Simulation summary

In the lab, unstrained Ta2O5 (phase not stated) shows a band gap of 4.0 eV (approximate). Ta₂O₅ in Pmmn (+1% uniaxial strain parallel to [001]) was studied in DSH, where its calculated band gap equals 5.10 eV.
K2MgZnAu2Se4 in C222 was studied in DFT (r2SCAN), where its static permittivity equals 12.8.
Within DFT (r2SCAN), LiBaInSb₂ in I-4m2 is found to have a mean electron mass of 0.23 electron masses.
Br₄ICl₃ in Imm2 was studied in PET-OMAD-S+D3(BJ) (machine-learned potential), where its shear modulus (Hill average) equals 6.62 GPa, its Young's modulus (Hill average) equals 16.99 GPa, its highest zone-centre vibration of the computed cell equals 279.0 cm⁻¹, its energy of mixing from BrCl and BrI in the Cmcm structure equals -14.17 meV/atom and its Poisson's ratio (Hill average) equals 0.283.